Compound	Space group	measured	Functional	Remark	Result
interface between Ag (111) and Sr-terminated SrZrO<sub>3</sub> (010) (orthorhombic perovskite type)	-	-	r²SCAN+rVV10	this method failed a lab check: a work of adhesion's change between two substrates	separation work 0.710 J/m2; W<sub>adh</sub> (upper limit 2 × metal surface energy) 0.715 J/m2; θ<sub>c</sub> 115 degrees
NiGa contact on AlGaAs<sub>2</sub> (110)	-	-	r²SCAN with HSE06 band edges	this method failed a lab check: a barrier's change between two contacts on one III–V crystal; this method failed a lab check: a barrier's change between two nitrides or other such compounds on Si or Ge	n-type Schottky barrier height 0.908 eV; p-type Schottky barrier height 0.831 eV
Pb (100)/BaAu<sub>2</sub>O<sub>4</sub> (112)	-	-	r²SCAN+rVV10 with HSE06 band edges	this method failed a lab check: a barrier's change between two metals on one substrate	n-type Schottky barrier height 1.20 eV; p-type Schottky barrier height 1.81 eV
bilayer of Hf<sub>5</sub>P<sub>2</sub>Te<sub>4</sub>	-	-	r²SCAN+rVV10	-	normal interface stiffness (K<sub>nn</sub>) 43.4 GPa/nm; shear stiffness K<sub>s</sub> 14.2 GPa/nm; interlayer distance between facing atomic planes 3.38 angstrom
CuNbO<sub>3</sub> (110)/KBr (100)	-	-	r²SCAN+rVV10	-	ideal work of separation (W<sub>sep</sub>) 0.482 J/m2; closest atomic contact across the interface 2.63 angstrom; interface dipole (ID) 1.77 eV
In (101)/Ni<sub>3</sub>Si (111)	-	-	r²SCAN+rVV10	-	ideal work of separation (W<sub>sep</sub>) 2.36 J/m2; closest atomic contact across the interface 2.48 angstrom; contact potential across the interface -1.17 eV
Os (0001)/PrAlO<sub>3</sub> (10-11), coincidence cell 2	-	-	r²SCAN+rVV10 with HSE06 band edges	this method failed a lab check: a barrier's change between two metals on one substrate; 4f levels left out	n-type Schottky barrier height 1.89 eV; p-type Schottky barrier height 3.55 eV
CoSi contact on InAlAs<sub>2</sub> (110)	-	-	r²SCAN with HSE06 band edges	this method failed a lab check: a barrier's change between two contacts on one III–V crystal; this method failed a lab check: a barrier's change between two nitrides or other such compounds on Si or Ge	n-type Schottky barrier height 0.446 eV; p-type Schottky barrier height 0.915 eV
Fm-3m Au(111) on P42/ncm AuI(001)	-	-	r²SCAN+rVV10	this method failed a lab check: work of separation	ideal work of separation (W<sub>sep</sub>) 0.461 J/m2
ScN (100)/CuInO<sub>2</sub> (01-12)	-	-	r²SCAN+rVV10	-	ideal work of separation (W<sub>sep</sub>) 1.92 J/m2; closest atomic contact across the interface 2.10 angstrom; interface dipole (ID) -1.01 eV
LiF (100)/Ba<sub>2</sub>MgWO<sub>6</sub> (100) heterojunction	-	-	r²SCAN+rVV10 with HSE06 band edges	-	valence band offset E<sub>v</sub>(LiF) − E<sub>v</sub>(Ba<sub>2</sub>MgWO<sub>6</sub>) -2.45 eV; conduction band offset E<sub>c</sub>(LiF) − E<sub>c</sub>(Ba<sub>2</sub>MgWO<sub>6</sub>) 5.11 eV
Zr (0001)/Sb<sub>2</sub>S<sub>3</sub> (100)	-	-	r²SCAN+rVV10	-	closest atomic contact across the interface 2.50 angstrom; interface dipole (ID) -0.0851 eV
Fm-3m Ag(111) on R-3m NaErS2(0001)	-	-	r²SCAN+rVV10	-	closest atomic contact across the interface 2.85 angstrom; interface dipole (ID) 1.61 eV
Aem2 Bi2TeO5(100) on P4/nmm BiOCl(001)	-	-	r²SCAN+rVV10 with HSE06 band edges	-	valence band offset E<sub>v</sub>(Bi<sub>2</sub>TeO<sub>5</sub>) − E<sub>v</sub>(BiOCl) 2.18 eV; conduction band offset E<sub>c</sub>(Bi<sub>2</sub>TeO<sub>5</sub>) − E<sub>c</sub>(BiOCl) 1.90 eV
P4/mmm TiAl(110) on P21/c SrNb2O6(011)	-	-	r²SCAN+rVV10	-	closest atomic contact across the interface 1.92 angstrom; interface dipole (ID) 1.95 eV
SnSe<sub>2</sub>/GeS vdW heterojunction	-	-	r²SCAN+rVV10	-	interfacial binding energy (E<sub>b</sub>) 16.1 meV/Å^2; vertical distance between the layers 3.29 angstrom; interfacial dipole shift 0.126 eV
I4/mcm TlInSe2(211) on I-42d MgGeAs2(001)	-	-	r²SCAN+rVV10 with HSE06 band edges	-	valence band offset E<sub>v</sub>(TlInSe<sub>2</sub>) − E<sub>v</sub>(MgGeAs<sub>2</sub>) -0.288 eV; conduction band offset E<sub>c</sub>(TlInSe<sub>2</sub>) − E<sub>c</sub>(MgGeAs<sub>2</sub>) -0.853 eV
LaSF (101)/tetragonal BaTiO<sub>3</sub> (100), coincidence cell 2	-	-	r²SCAN+rVV10	-	ideal work of separation (W<sub>sep</sub>) 1.14 J/m2; closest atomic contact across the interface 2.12 angstrom; interface dipole (ID) 0.141 eV
InOBr/HfSSe vdW heterojunction	-	-	r²SCAN+rVV10 with HSE06 band edges	this method failed a lab check: barrier for holes	valence band offset E<sub>v</sub>(HfSSe) − E<sub>v</sub>(InOBr) 1.74 eV
Im-3m Na(111) on R-3m PtTe(0001)	-	-	r²SCAN+rVV10	-	ideal work of separation (W<sub>sep</sub>) 0.969 J/m2; closest atomic contact across the interface 2.95 angstrom; contact potential across the interface -2.10 eV
CaSc<sub>2</sub>O<sub>4</sub>	Pnma, orthorhombic	density = 3.89 g/cm³	r2SCAN	-	calculated density 3.92 g/cm^3; formation energy with respect to competing phases -17 meV atom⁻¹; E<sub>coh</sub> 6.76 eV per atom
Rh (100)/orthorhombic CaSnO<sub>3</sub> (100)	-	-	r²SCAN+rVV10	-	closest atomic contact across the interface 2.01 angstrom; interface dipole (ID) 0.355 eV
t-HfO<sub>2</sub> (001)/AlN (10-10) heterojunction, coincidence cell 4	-	-	r²SCAN+rVV10 with HSE06 band edges	-	valence band offset E<sub>v</sub>(HfO<sub>2</sub>) − E<sub>v</sub>(AlN) -1.90 eV; conduction band offset E<sub>c</sub>(HfO<sub>2</sub>) − E<sub>c</sub>(AlN) -1.24 eV
ZrGeO<sub>4</sub> (001)/SiO<sub>2</sub> (001) [P4<sub>1</sub>2<sub>1</sub>2]	-	-	r²SCAN+rVV10	-	closest atomic contact across the interface 1.66 angstrom; interface dipole (ID) -1.84 eV
MoSeTe/WSTe vdW heterojunction	-	-	r²SCAN+rVV10 with HSE06 band edges	this method failed a lab check: barrier for holes	valence band offset E<sub>v</sub>(WSTe) − E<sub>v</sub>(MoSeTe) 0.362 eV
NdZn (100)/Ag<sub>2</sub>BaS<sub>2</sub> (0001), coincidence cell 2	-	-	r²SCAN+rVV10	-	closest atomic contact across the interface 2.86 angstrom; interface dipole (ID) -0.516 eV
Im-3m Li(110) on I4/mcm CuAl2(211), fit 4	-	-	r²SCAN+rVV10	-	ideal work of separation (W<sub>sep</sub>) 1.83 J/m2; closest atomic contact across the interface 2.44 angstrom; contact potential across the interface -0.866 eV
Pm-3m NdCd(111) on P-3m1 TiS2(0001)	-	-	r²SCAN+rVV10	this method failed a lab check: work of separation	ideal work of separation (W<sub>sep</sub>) 2.16 J/m2
amorphous Hf<sub>0.7</sub>Ta<sub>0.3</sub>O<sub>1.31</sub>N<sub>0.56</sub>/GaN interface	-	-	r²SCAN with hybrid band edges	a learned potential made the glass; this method failed a lab check: barrier for electrons	electron barrier height 0.848 eV
Mo (110)/NdS (100), coincidence cell 2	-	-	r²SCAN+rVV10	-	ideal work of separation (W<sub>sep</sub>) 2.02 J/m2; closest atomic contact across the interface 2.54 angstrom; contact potential across the interface 2.43 eV
P-6m2 MoP(10-11) on Fm-3m Cu(111), fit 3	-	-	r²SCAN+rVV10	-	ideal work of separation (W<sub>sep</sub>) 3.33 J/m2; closest atomic contact across the interface 2.36 angstrom; contact potential across the interface -0.666 eV
P4/mbm Nb3B2(110) on Im-3m W(110)	-	-	r²SCAN+rVV10	-	ideal work of separation (W<sub>sep</sub>) 7.10 J/m2; closest atomic contact across the interface 2.26 angstrom; contact potential across the interface 0.00328 eV